Compound, Symmetry, Case, Theory, Result, measured
CsI2Cl5, "P2_1/m, no. 11", -, r²SCAN+rVV10, bulk modulus K 14 GPa, -
Pd3NiFe8, "P4/mmm, no. 123", -, r2SCAN, V/N 12.8 Å³ per atom, -
Sc2SiS, "Cmcm, no. 63", -, r2SCAN, formation energy -1.50 eV per atom, -
K3CuIn4Se8, P21, -, r²SCAN+rVV10, total magnetic moment per atom 0.00 μB per atom, -
TiNi2ZnLi2O6, "C2/m, no. 12", -, r2SCAN, shear elastic modulus 92 GPa; Young's modulus (Y) 231 GPa, -
CdHg2MgSe4, "I-42m, no. 121", -, phonons at Γ and the response to a field (r²SCAN+rVV10), static dielectric constant εs (AMSET input) 15.1; effective polar-optical-phonon (POP) energy 14 meV, -
Ca2HBr2F, "P-4m2, no. 115", -, the Bethe-Salpeter equation (on r²SCAN's bands), BSE binding energy of the lowest singlet exciton 0.770 eV; splitting between the lowest singlet and the lowest bright exciton 0.000 meV; energy difference ΔE between the first non-dark singlet state and the lowest singlet state 0.000 meV; first bright exciton's total oscillator strength 3.73 per nm³; oscillator strength of the first bright exciton along its strongest polarization direction 11.2 per nm³; singlet–triplet exchange splitting of the lowest exciton 469.8 meV, -
WSnO4, "P2_1/c, no. 14", -, HSE06, calculated band gap 3.17 eV, "WSnO4 (β, cubic, P213): band gap 2.6 eV"
V2AgKTe2O12, "Cm, no. 8", -, r²SCAN+U, bulk modulus K 74 GPa, -
MgBeSb4, F222, -, r²SCAN+rVV10, density 5.38 g/cc; cohesive energy 2.81 eV per atom, -
ZrBr2, "P6_3/mmc, no. 194", "temperature: 600, bands: hse06, carriers: electrons, doping: 19", "strained cells' levels (r²SCAN, without spin-orbit coupling)", electron deformation potential 2.4 eV, -
Zn4P6N12S, "I-43m, no. 217", -, HSE06, calculated minimum direct band gap 5.99 eV, -
Cd3Cs2Te4, "Pnma, no. 62", temperature: 100, r²SCAN+rVV10, lattice contribution to the c-axis thermal conductivity at 100 K from Boltzmann transport theory at the r2SCAN level 0.91 W m-1 K-1, -
NiP2, Pnnm, -, PBEsol, electrical resistivity at 300 K 20.0 uOhm cm, -
BaTlAsO4, "Pnma, no. 62", -, HSE06, calculated minimum direct band gap 5.16 eV; calculated band gap with SOC 4.71 eV, -
Li8N6O20, "C2/c, no. 15", -, r²SCAN+rVV10, formation energy -1.13 eV per atom, -